{"compound": "Ta₃Nb₂TiC₆", "space_group": "P1", "system": "neutral C vacancy (V_C) (site 5 of 6), pure-element reservoirs, 24-atom supercell", "method": "PBEsol", "remark": "doubtful: it relaxed to a cell whose proportions differ from the given one's by over 8%", "formation energy [eV]": 0.64}
{"compound": "MgPt₂In", "space_group": "I4/mmm", "system": "neutral Mg vacancy (V_Mg), pure-element reservoirs, 32-atom supercell", "method": "HSE06", "remark": "doubtful: it includes the strain energy of another functional's geometry", "formation energy [eV]": 1.94}
{"compound": "Ba₂Cu₄SnGe₃", "space_group": "P-4m2", "system": "neutral Ba vacancy (V_Ba), pure-element reservoirs, 30-atom supercell", "method": "r²SCAN+SOC", "remark": "doubtful: it includes the strain energy of another functional's geometry", "formation energy [eV]": 3.65}
{"compound": "Y₄C₂Te", "space_group": "P2₁/m", "system": "neutral C vacancy (V_C), pure-element reservoirs, 28-atom supercell", "method": "HSE06", "remark": "doubtful: it includes the strain energy of another functional's geometry", "formation energy [eV]": 0.97}
{"compound": "Zn₅S₃Te₂", "space_group": "Cm", "system": "neutral Te-on-Zn antisite (Te_Zn) (site 2 of 5), pure-element reservoirs, 30-atom supercell", "method": "LDA", "remark": "doubtful: it includes the strain energy of another functional's geometry", "formation energy [eV]": 2.66}
{"compound": "Na3TeH", "space_group": "Pm-3m", "system": "neutral H vacancy, 40-atom cell, from the pure elements", "method": "MACE-MPA-0 (machine-learned potential)", "formation energy [eV]": 1.03}
{"compound": "CaPdNi₂", "space_group": "R-3m", "system": "neutral Ni vacancy (V_Ni), pure-element reservoirs, 36-atom supercell", "method": "r²SCAN+rVV10", "remark": "doubtful: it includes the strain energy of another functional's geometry", "formation energy [eV]": 1.19}
{"compound": "RuCo₂CuAl₄", "space_group": "R-3m", "system": "neutral Cu vacancy (V_Cu), pure-element reservoirs, 32-atom supercell", "method": "optPBE-vdW", "formation energy [eV]": 0.20}
{"compound": "TiGe₃O₈", "space_group": "P2/m", "system": "neutral native O interstitial (Oᵢ), pure-element reservoirs, 48-atom supercell", "method": "HSE06", "remark": "doubtful: it includes the strain energy of another functional's geometry", "formation energy [eV]": 3.00}
{"compound": "ScAlN₂", "space_group": "Pm", "system": "neutral N vacancy (V_N) (site 1 of 8), pure-element reservoirs, 32-atom supercell", "method": "r²SCAN+D3(BJ)", "remark": "doubtful: it includes the strain energy of another functional's geometry", "formation energy [eV]": 5.28}
{"compound": "Ti₄RuNi₃Si₄", "space_group": "Pm", "system": "neutral Si vacancy (V_Si) (site 4 of 4), pure-element reservoirs, 24-atom supercell", "method": "HSE06", "remark": "doubtful: it includes the strain energy of another functional's geometry", "formation energy [eV]": 3.81}
{"compound": "Fe₂Ir₉Rh", "space_group": "P4/mmm", "system": "neutral Rh vacancy (V_Rh), pure-element reservoirs, 48-atom supercell", "method": "r2SCAN", "remark": "doubtful: the cell may not be fully relaxed", "formation energy [eV]": 1.68}